Relaxed structures from a DFT study of these cases, among others:
- a bilayer of MoSiGeN4 (N-Si-N-Mo-N-Ge-N from the bottom) on WSi2N4 in AbBcBbA BcCaCcB stacking; sites lettered from the bottom, anions in capitals, strained to a common lattice
- a bilayer of MoSiGeN4 (N-Si-N-Mo-N-Ge-N from the bottom) on WSi2N4 in AbBcBbA CaAbAaC stacking; sites lettered from the bottom, anions in capitals, strained to a common lattice
- a bilayer of MoSiGeN4 (N-Si-N-Mo-N-Ge-N from the bottom) on WSi2N4 midway between AbBcBbA BcCaCcB and AbBcBbA CaAbAaC stacking; sites lettered from the bottom, anions in capitals, strained to a common lattice
- a bilayer of MoSiGeN4 (N-Si-N-Mo-N-Ge-N from the bottom) on WSi2N4 in AbBcBbA AbBcBbA stacking; sites lettered from the bottom, anions in capitals, strained to a common lattice
- a bilayer of MoSiGeN4 (N-Si-N-Mo-N-Ge-N from the bottom) on WSi2N4 sliding from AbBcBbA BcCaCcB to AbBcBbA CaAbAaC stacking; sites lettered from the bottom, anions in capitals, strained to a common lattice
- a bilayer of MoSiGeN4 (N-Si-N-Mo-N-Ge-N from the bottom) on WSi2N4 with its upper layer shifted 1/6 of the cell's long diagonal from AbBcBbA AbBcBbA stacking; sites lettered from the bottom, anions in capitals, strained to a common lattice
- a bilayer of MoSiGeN4 (N-Si-N-Mo-N-Ge-N from the bottom) on WSi2N4 with its upper layer shifted 5/12 of the cell's long diagonal from AbBcBbA AbBcBbA stacking; sites lettered from the bottom, anions in capitals, strained to a common lattice
- a bilayer of MoSiGeN4 (N-Si-N-Mo-N-Ge-N from the bottom) on WSi2N4 with its upper layer shifted 7/12 of the cell's long diagonal from AbBcBbA AbBcBbA stacking; sites lettered from the bottom, anions in capitals, strained to a common lattice

They can include metastable forms, forms that only their symmetry keeps from distorting, and reference structures, such as a clean host or a free molecule. Many lattices were held, and may come from another functional.

A free-standing sheet (1 Ge, 1 Mo, 8 N, 3 Si and 1 W atoms), relaxed in r2SCAN+rVV10:
14
Lattice="2.5264 -1.4586 0 2.5264 1.4586 0 0 0 32" pbc="T T F"
N 0 0 7.191
Si 1.684 0 7.674
N 1.684 0 9.409
W 3.369 0 10.658
N 1.684 0 11.906
Si 1.684 0 13.642
N 0 0 14.123
N 0 0 17.624
Si 1.684 0 18.108
N 1.684 0 19.843
Mo 3.369 0 21.082
N 1.684 0 22.316
Ge 1.684 0 24.166
N 0 0 24.81

A free-standing sheet (1 Ge, 1 Mo, 8 N, 3 Si and 1 W atoms), relaxed in r2SCAN+rVV10 with the layers' lateral shift held:
14
Lattice="2.5264 -1.4586 0 2.5264 1.4586 0 0 0 32" pbc="T T F"
N 0.009 0 7.311
Si 1.693 0 7.794
N 1.688 0 9.53
W 3.371 0 10.778
N 1.685 0 12.027
Si 1.672 0 13.762
N 5.04 0 14.243
N 0.855 0 17.504
Si 2.538 0 17.987
N 2.527 0 19.723
Mo 4.209 0 20.961
N 2.523 0 22.196
Ge 2.516 0 24.045
N 0.832 0 24.689

A free-standing sheet (1 Ge, 1 Mo, 8 N, 3 Si and 1 W atoms), relaxed in r2SCAN+rVV10:
14
Lattice="2.5264 -1.4586 0 2.5264 1.4586 0 0 0 32" pbc="T T F"
N 0 0 7.449
Si 1.684 0 7.932
N 1.684 0 9.667
W 3.369 0 10.916
N 1.684 0 12.165
Si 1.684 0 13.9
N 0 0 14.38
N 1.684 0 17.367
Si 3.369 0 17.85
N 3.369 0 19.585
Mo 0 0 20.824
N 3.369 0 22.058
Ge 3.369 0 23.908
N 1.684 0 24.551

A free-standing sheet (1 Ge, 1 Mo, 8 N, 3 Si and 1 W atoms), relaxed in r2SCAN+rVV10 with the layers' lateral shift held:
14
Lattice="2.5264 -1.4586 0 2.5264 1.4586 0 0 0 32" pbc="T T F"
N 5.049 0 7.422
Si 1.681 0 7.905
N 1.683 0 9.641
W 3.368 0 10.89
N 1.684 0 12.138
Si 1.689 0 13.873
N 0.005 0 14.354
N 2.101 0 17.393
Si 3.786 0 17.876
N 3.789 0 19.612
Mo 0.422 0 20.85
N 3.791 0 22.085
Ge 3.793 0 23.934
N 2.109 0 24.578

A free-standing sheet (1 Ge, 1 Mo, 8 N, 3 Si and 1 W atoms), relaxed in r2SCAN+rVV10 with the layers' lateral shift held:
14
Lattice="2.5264 -1.4586 0 2.5264 1.4586 0 0 0 32" pbc="T T F"
N 0 0 7.407
Si 1.684 0 7.89
N 1.684 0 9.625
W 3.368 0 10.874
N 1.684 0 12.122
Si 1.685 0 13.857
N 0 0 14.338
N 2.527 0 17.41
Si 4.212 0 17.892
N 4.21 0 19.628
Mo 0.842 0 20.866
N 4.21 0 22.1
Ge 4.21 0 23.95
N 2.526 0 24.593

A free-standing sheet (1 Ge, 1 Mo, 8 N, 3 Si and 1 W atoms), relaxed in r2SCAN+rVV10 with the layers' lateral shift held:
14
Lattice="2.5264 -1.4586 0 2.5264 1.4586 0 0 0 32" pbc="T T F"
N 0.003 0 7.422
Si 1.687 0 7.905
N 1.686 0 9.64
W 3.369 0 10.889
N 1.684 0 12.138
Si 1.681 0 13.873
N 5.048 0 14.354
N 2.953 0 17.394
Si 4.637 0 17.876
N 4.632 0 19.612
Mo 1.262 0 20.85
N 4.63 0 22.085
Ge 4.628 0 23.935
N 2.943 0 24.578

A free-standing sheet (1 Ge, 1 Mo, 8 N, 3 Si and 1 W atoms), relaxed in r2SCAN+rVV10:
14
Lattice="2.5264 -1.4586 0 2.5264 1.4586 0 0 0 32" pbc="T T F"
N 0 0 7.448
Si 1.684 0 7.931
N 1.684 0 9.666
W 3.369 0 10.915
N 1.684 0 12.164
Si 1.684 0 13.899
N 0 0 14.38
N 3.369 0 17.369
Si 0 0 17.85
N 0 0 19.586
Mo 1.684 0 20.824
N 0 0 22.059
Ge 0 0 23.908
N 3.369 0 24.552

A free-standing sheet (1 Ge, 1 Mo, 8 N, 3 Si and 1 W atoms), relaxed in r2SCAN+rVV10 with the layers' lateral shift held:
14
Lattice="2.5264 -1.4586 0 2.5264 1.4586 0 0 0 32" pbc="T T F"
N 5.044 0 7.311
Si 1.675 0 7.794
N 1.681 0 9.529
W 3.366 0 10.778
N 1.684 0 12.027
Si 1.695 0 13.762
N 0.013 0 14.243
N 4.197 0 17.504
Si 0.83 0 17.987
N 0.842 0 19.723
Mo 2.528 0 20.961
N 0.846 0 22.196
Ge 0.852 0 24.045
N 4.221 0 24.689

A free-standing sheet (1 Ge, 1 Mo, 8 N, 3 Si and 1 W atoms), relaxed in rev-vdW-DF2:
14
Lattice="2.538 -1.4653 0 2.538 1.4653 0 0 0 32" pbc="T T F"
N 0 0 7.155
Si 1.692 0 7.644
N 1.692 0 9.39
W 3.384 0 10.639
N 1.692 0 11.888
Si 1.692 0 13.634
N 0 0 14.123
N 0 0 17.616
Si 1.692 0 18.107
N 1.692 0 19.853
Mo 3.384 0 21.091
N 1.692 0 22.324
Ge 1.692 0 24.187
N 0 0 24.845

A free-standing sheet (1 Ge, 1 Mo, 8 N, 3 Si and 1 W atoms), relaxed in rev-vdW-DF2 with the layers' lateral shift held:
14
Lattice="2.538 -1.4653 0 2.538 1.4653 0 0 0 32" pbc="T T F"
N 0.009 0 7.269
Si 1.701 0 7.758
N 1.696 0 9.504
W 3.386 0 10.753
N 1.692 0 12.002
Si 1.681 0 13.748
N 5.064 0 14.236
N 0.86 0 17.502
Si 2.55 0 17.993
N 2.539 0 19.739
Mo 4.229 0 20.977
N 2.535 0 22.21
Ge 2.526 0 24.074
N 0.834 0 24.731

A free-standing sheet (1 Ge, 1 Mo, 8 N, 3 Si and 1 W atoms), relaxed in rev-vdW-DF2:
14
Lattice="2.538 -1.4653 0 2.538 1.4653 0 0 0 32" pbc="T T F"
N 0 0 7.405
Si 1.692 0 7.894
N 1.692 0 9.64
W 3.384 0 10.889
N 1.692 0 12.139
Si 1.692 0 13.884
N 0 0 14.371
N 1.692 0 17.366
Si 3.384 0 17.857
N 3.384 0 19.603
Mo 0 0 20.84
N 3.384 0 22.074
Ge 3.384 0 23.937
N 1.692 0 24.595

A free-standing sheet (1 Ge, 1 Mo, 8 N, 3 Si and 1 W atoms), relaxed in rev-vdW-DF2 with the layers' lateral shift held:
14
Lattice="2.538 -1.4653 0 2.538 1.4653 0 0 0 32" pbc="T T F"
N 5.072 0 7.383
Si 1.688 0 7.872
N 1.69 0 9.618
W 3.383 0 10.867
N 1.692 0 12.116
Si 1.697 0 13.862
N 0.005 0 14.35
N 2.11 0 17.388
Si 3.803 0 17.879
N 3.806 0 19.625
Mo 0.423 0 20.862
N 3.808 0 22.096
Ge 3.811 0 23.959
N 2.119 0 24.617

A free-standing sheet (1 Ge, 1 Mo, 8 N, 3 Si and 1 W atoms), relaxed in rev-vdW-DF2 with the layers' lateral shift held:
14
Lattice="2.538 -1.4653 0 2.538 1.4653 0 0 0 32" pbc="T T F"
N 0 0 7.361
Si 1.692 0 7.85
N 1.692 0 9.596
W 3.384 0 10.846
N 1.692 0 12.095
Si 1.693 0 13.84
N 0.001 0 14.328
N 2.539 0 17.41
Si 4.231 0 17.9
N 4.23 0 19.647
Mo 0.846 0 20.884
N 4.23 0 22.117
Ge 4.23 0 23.981
N 2.538 0 24.639

A free-standing sheet (1 Ge, 1 Mo, 8 N, 3 Si and 1 W atoms), relaxed in rev-vdW-DF2 with the layers' lateral shift held:
14
Lattice="2.538 -1.4653 0 2.538 1.4653 0 0 0 32" pbc="T T F"
N 0.003 0 7.383
Si 1.695 0 7.872
N 1.693 0 9.618
W 3.385 0 10.867
N 1.692 0 12.116
Si 1.689 0 13.862
N 5.071 0 14.35
N 2.967 0 17.389
Si 4.659 0 17.879
N 4.653 0 19.625
Mo 1.268 0 20.863
N 4.651 0 22.096
Ge 4.648 0 23.959
N 2.956 0 24.617

A free-standing sheet (1 Ge, 1 Mo, 8 N, 3 Si and 1 W atoms), relaxed in rev-vdW-DF2:
14
Lattice="2.538 -1.4653 0 2.538 1.4653 0 0 0 32" pbc="T T F"
N 0 0 7.405
Si 1.692 0 7.894
N 1.692 0 9.64
W 3.384 0 10.889
N 1.692 0 12.138
Si 1.692 0 13.884
N 0 0 14.372
N 3.384 0 17.368
Si 0 0 17.857
N 0 0 19.603
Mo 1.692 0 20.841
N 0 0 22.074
Ge 0 0 23.937
N 3.384 0 24.595

A free-standing sheet (1 Ge, 1 Mo, 8 N, 3 Si and 1 W atoms), relaxed in rev-vdW-DF2 with the layers' lateral shift held:
14
Lattice="2.538 -1.4653 0 2.538 1.4653 0 0 0 32" pbc="T T F"
N 5.067 0 7.269
Si 1.684 0 7.758
N 1.688 0 9.504
W 3.382 0 10.753
N 1.692 0 12.002
Si 1.703 0 13.748
N 0.012 0 14.237
N 4.216 0 17.502
Si 0.833 0 17.992
N 0.845 0 19.739
Mo 2.539 0 20.976
N 0.849 0 22.21
Ge 0.858 0 24.073
N 4.242 0 24.731

A free-standing sheet (1 Ge, 1 Mo, 8 N, 3 Si and 1 W atoms), relaxed in optB86b-vdW:
14
Lattice="2.5371 -1.4648 0 2.5371 1.4648 0 0 0 32" pbc="T T F"
N 0 0 7.157
Si 1.691 0 7.648
N 1.691 0 9.395
W 3.383 0 10.644
N 1.691 0 11.894
Si 1.691 0 13.64
N 0 0 14.132
N 0 0 17.61
Si 1.691 0 18.104
N 1.691 0 19.851
Mo 3.383 0 21.088
N 1.691 0 22.322
Ge 1.691 0 24.184
N 0 0 24.843

A free-standing sheet (1 Ge, 1 Mo, 8 N, 3 Si and 1 W atoms), relaxed in optB86b-vdW with the layers' lateral shift held:
14
Lattice="2.5371 -1.4648 0 2.5371 1.4648 0 0 0 32" pbc="T T F"
N 0.009 0 7.268
Si 1.7 0 7.76
N 1.695 0 9.506
W 3.385 0 10.756
N 1.692 0 12.005
Si 1.68 0 13.752
N 5.061 0 14.243
N 0.86 0 17.499
Si 2.55 0 17.992
N 2.538 0 19.739
Mo 4.227 0 20.977
N 2.534 0 22.211
Ge 2.525 0 24.073
N 0.834 0 24.732

A free-standing sheet (1 Ge, 1 Mo, 8 N, 3 Si and 1 W atoms), relaxed in optB86b-vdW:
14
Lattice="2.5371 -1.4648 0 2.5371 1.4648 0 0 0 32" pbc="T T F"
N 0 0 7.404
Si 1.691 0 7.895
N 1.691 0 9.642
W 3.383 0 10.891
N 1.691 0 12.141
Si 1.691 0 13.887
N 0 0 14.377
N 1.691 0 17.364
Si 3.383 0 17.857
N 3.383 0 19.604
Mo 0 0 20.841
N 3.383 0 22.075
Ge 3.383 0 23.937
N 1.691 0 24.596

A free-standing sheet (1 Ge, 1 Mo, 8 N, 3 Si and 1 W atoms), relaxed in optB86b-vdW with the layers' lateral shift held:
14
Lattice="2.5371 -1.4648 0 2.5371 1.4648 0 0 0 32" pbc="T T F"
N 5.07 0 7.382
Si 1.688 0 7.873
N 1.69 0 9.62
W 3.382 0 10.869
N 1.691 0 12.119
Si 1.697 0 13.865
N 0.005 0 14.355
N 2.109 0 17.386
Si 3.801 0 17.879
N 3.805 0 19.626
Mo 0.423 0 20.863
N 3.807 0 22.097
Ge 3.81 0 23.959
N 2.119 0 24.618

A free-standing sheet (1 Ge, 1 Mo, 8 N, 3 Si and 1 W atoms), relaxed in optB86b-vdW with the layers' lateral shift held:
14
Lattice="2.5371 -1.4648 0 2.5371 1.4648 0 0 0 32" pbc="T T F"
N 0 0 7.361
Si 1.691 0 7.852
N 1.691 0 9.599
W 3.382 0 10.848
N 1.691 0 12.098
Si 1.693 0 13.844
N 0.001 0 14.335
N 2.538 0 17.407
Si 4.23 0 17.9
N 4.228 0 19.647
Mo 0.845 0 20.884
N 4.228 0 22.118
Ge 4.228 0 23.98
N 2.537 0 24.639

A free-standing sheet (1 Ge, 1 Mo, 8 N, 3 Si and 1 W atoms), relaxed in optB86b-vdW with the layers' lateral shift held:
14
Lattice="2.5371 -1.4648 0 2.5371 1.4648 0 0 0 32" pbc="T T F"
N 0.003 0 7.381
Si 1.695 0 7.873
N 1.693 0 9.619
W 3.383 0 10.869
N 1.691 0 12.119
Si 1.688 0 13.865
N 5.07 0 14.356
N 2.966 0 17.387
Si 4.657 0 17.879
N 4.652 0 19.626
Mo 1.268 0 20.863
N 4.65 0 22.097
Ge 4.646 0 23.959
N 2.955 0 24.618

A free-standing sheet (1 Ge, 1 Mo, 8 N, 3 Si and 1 W atoms), relaxed in optB86b-vdW:
14
Lattice="2.5371 -1.4648 0 2.5371 1.4648 0 0 0 32" pbc="T T F"
N 0 0 7.403
Si 1.691 0 7.895
N 1.691 0 9.641
W 3.383 0 10.891
N 1.691 0 12.14
Si 1.691 0 13.887
N 0 0 14.378
N 3.383 0 17.365
Si 0 0 17.857
N 0 0 19.604
Mo 1.691 0 20.842
N 0 0 22.075
Ge 0 0 23.937
N 3.383 0 24.597

A free-standing sheet (1 Ge, 1 Mo, 8 N, 3 Si and 1 W atoms), relaxed in optB86b-vdW with the layers' lateral shift held:
14
Lattice="2.5371 -1.4648 0 2.5371 1.4648 0 0 0 32" pbc="T T F"
N 5.065 0 7.268
Si 1.683 0 7.76
N 1.688 0 9.506
W 3.381 0 10.756
N 1.691 0 12.005
Si 1.702 0 13.751
N 0.012 0 14.243
N 4.214 0 17.499
Si 0.832 0 17.992
N 0.845 0 19.739
Mo 2.538 0 20.977
N 0.849 0 22.211
Ge 0.858 0 24.073
N 4.241 0 24.732

A free-standing sheet (1 Ge, 1 Mo, 8 N, 3 Si and 1 W atoms), relaxed in LDA:
14
Lattice="2.5158 -1.4525 0 2.5158 1.4525 0 0 0 32" pbc="T T F"
N 0 0 7.157
Si 1.677 0 7.639
N 1.677 0 9.372
W 3.354 0 10.608
N 1.677 0 11.843
Si 1.677 0 13.577
N 0 0 14.059
N 0 0 17.7
Si 1.677 0 18.183
N 1.677 0 19.917
Mo 3.354 0 21.14
N 1.677 0 22.359
Ge 1.677 0 24.203
N 0 0 24.843

A free-standing sheet (1 Ge, 1 Mo, 8 N, 3 Si and 1 W atoms), relaxed in LDA with the layers' lateral shift held:
14
Lattice="2.5158 -1.4525 0 2.5158 1.4525 0 0 0 32" pbc="T T F"
N 0.006 0 7.306
Si 1.683 0 7.788
N 1.68 0 9.522
W 3.356 0 10.757
N 1.677 0 11.993
Si 1.669 0 13.726
N 5.023 0 14.208
N 0.848 0 17.551
Si 2.524 0 18.034
N 2.517 0 19.768
Mo 4.192 0 20.99
N 2.514 0 22.209
Ge 2.508 0 24.053
N 0.831 0 24.694

A free-standing sheet (1 Ge, 1 Mo, 8 N, 3 Si and 1 W atoms), relaxed in LDA:
14
Lattice="2.5158 -1.4525 0 2.5158 1.4525 0 0 0 32" pbc="T T F"
N 0 0 7.483
Si 1.677 0 7.965
N 1.677 0 9.699
W 3.354 0 10.934
N 1.677 0 12.17
Si 1.677 0 13.903
N 0 0 14.383
N 1.677 0 17.374
Si 3.354 0 17.857
N 3.354 0 19.591
Mo 0 0 20.813
N 3.354 0 22.033
Ge 3.354 0 23.877
N 1.677 0 24.517

A free-standing sheet (1 Ge, 1 Mo, 8 N, 3 Si and 1 W atoms), relaxed in LDA with the layers' lateral shift held:
14
Lattice="2.5158 -1.4525 0 2.5158 1.4525 0 0 0 32" pbc="T T F"
N 5.028 0 7.454
Si 1.674 0 7.937
N 1.676 0 9.67
W 3.353 0 10.906
N 1.677 0 12.141
Si 1.682 0 13.874
N 0.004 0 14.355
N 2.092 0 17.403
Si 3.77 0 17.886
N 3.773 0 19.62
Mo 0.42 0 20.842
N 3.774 0 22.061
Ge 3.777 0 23.905
N 2.1 0 24.546

A free-standing sheet (1 Ge, 1 Mo, 8 N, 3 Si and 1 W atoms), relaxed in LDA with the layers' lateral shift held:
14
Lattice="2.5158 -1.4525 0 2.5158 1.4525 0 0 0 32" pbc="T T F"
N 0 0 7.428
Si 1.677 0 7.91
N 1.677 0 9.644
W 3.354 0 10.879
N 1.677 0 12.114
Si 1.678 0 13.848
N 0 0 14.329
N 2.516 0 17.429
Si 4.194 0 17.912
N 4.193 0 19.646
Mo 0.838 0 20.868
N 4.193 0 22.088
Ge 4.193 0 23.932
N 2.516 0 24.572

A free-standing sheet (1 Ge, 1 Mo, 8 N, 3 Si and 1 W atoms), relaxed in LDA with the layers' lateral shift held:
14
Lattice="2.5158 -1.4525 0 2.5158 1.4525 0 0 0 32" pbc="T T F"
N 0.003 0 7.454
Si 1.68 0 7.936
N 1.678 0 9.669
W 3.355 0 10.905
N 1.677 0 12.14
Si 1.674 0 13.874
N 5.028 0 14.355
N 2.94 0 17.404
Si 4.617 0 17.886
N 4.612 0 19.62
Mo 1.257 0 20.843
N 4.611 0 22.062
Ge 4.608 0 23.906
N 2.931 0 24.546

A free-standing sheet (1 Ge, 1 Mo, 8 N, 3 Si and 1 W atoms), relaxed in LDA:
14
Lattice="2.5158 -1.4525 0 2.5158 1.4525 0 0 0 32" pbc="T T F"
N 0 0 7.482
Si 1.677 0 7.964
N 1.677 0 9.698
W 3.354 0 10.933
N 1.677 0 12.169
Si 1.677 0 13.902
N 0 0 14.384
N 3.354 0 17.376
Si 0 0 17.858
N 0 0 19.592
Mo 1.677 0 20.814
N 0 0 22.033
Ge 0 0 23.877
N 3.354 0 24.518

A free-standing sheet (1 Ge, 1 Mo, 8 N, 3 Si and 1 W atoms), relaxed in LDA with the layers' lateral shift held:
14
Lattice="2.5158 -1.4525 0 2.5158 1.4525 0 0 0 32" pbc="T T F"
N 5.026 0 7.306
Si 1.671 0 7.788
N 1.675 0 9.522
W 3.353 0 10.757
N 1.677 0 11.992
Si 1.684 0 13.726
N 0.008 0 14.208
N 4.183 0 17.551
Si 0.83 0 18.034
N 0.838 0 19.768
Mo 2.517 0 20.99
N 0.841 0 22.209
Ge 0.847 0 24.054
N 4.201 0 24.694

A free-standing sheet (1 Ge, 1 Mo, 8 N, 3 Si and 1 W atoms), relaxed in r2SCAN+rVV10 with the layers' lateral shift held:
14
Lattice="2.5264 -1.4586 0 2.5264 1.4586 0 0 0 32" pbc="T T F"
N 2.526 1.449 7.37
Si 1.684 -0.01 7.853
N 1.684 -0.004 9.588
W 3.368 -0.002 10.837
N 1.684 0 12.086
Si 1.685 0.012 13.821
N 2.527 -1.445 14.302
N 2.527 0.35 17.445
Si 4.211 0.352 17.928
N 4.21 0.364 19.664
Mo 0.842 0.367 20.902
N 4.21 0.368 22.137
Ge 4.211 0.376 23.987
N 2.526 0.376 24.63
